{"compound": "Cr4SnSe8", "space_group": "F-43m", "method": "PBEsol", "a [angstrom]": 10.52}
{"compound": "FePtCu (010)", "space_group": "Imm2", "system": "9.1 Å thick layer", "method": "HSE06", "magnetic moment per atom [Bohr magnetons per atom]": 1.23}
{"compound": "Ca3Cu3As2Sb", "space_group": "P-62m", "method": "r²SCAN", "average volume per atom [A^3/atom]": 19.8}
{"compound": "LaIn3Bi2 (001)", "space_group": "C2/c", "system": "18.4 Å thick layer", "method": "r2SCAN+SOC", "computed band gap [eV]": 0.00}
{"compound": "ordered Ga0.75Al0.25P0.75As0.25", "space_group": "Pmm2", "method": "r²SCAN", "a [angstrom]": 3.897, "b lattice parameter [angstrom]": 3.898, "lattice constant c [angstrom]": 11.01}
{"compound": "Fr2Te3", "space_group": "Cc", "system": "substitutional As impurity at the Te site (5-fold site), 1/18 substitution", "method": "PBEsol", "a [angstrom]": 8.372, "b lattice parameter [angstrom]": 12.47, "lattice constant c [angstrom]": 8.444, "average distance from the dopant site to its 2 nearest neighbors [angstrom]": 2.595, "ΔV/V (per-atom volumes) [%]": 0.130}
{"compound": "Ba2PdGe (11-20)", "space_group": "R3m", "system": "6.7 Å thick layer", "method": "HSE06", "remark": "doubtful: it includes the strain energy of another functional's geometry", "surface energy [J/m²]": 0.55}
{"compound": "Zn3S2Se", "space_group": "P6_3mc", "method": "DD-r2SCANH", "computed widest gap in the density of states around E_F [eV]": 3.328, "computed energy of the lowest unoccupied state relative to the highest occupied state [eV]": 3.328}
{"compound": "Ti4RhAg (110)", "space_group": "P4/mmm", "system": "8.5 Å thick layer", "method": "optB88-vdW", "work function [eV]": 3.66}
{"compound": "AgCu2", "space_group": "I4/mmm", "method": "MACE-MPA-0 (machine-learned potential)", "average volume per atom [A^3/atom]": 14.1}
{"compound": "Zr4GaPN2 (11-20)", "space_group": "P-6m2", "system": "6.6 Å thick layer", "method": "LDA", "work function [eV]": 3.42}
{"compound": "Cs2ScCl5", "space_group": "P4/mmm", "system": "substitutional Hf impurity at the Sc site, 1/4 substitution", "method": "LDA", "net spin magnetisation per cell [μB]": 0.998, "maximum spin magnetic moment on a single atom [μB]": 0.292}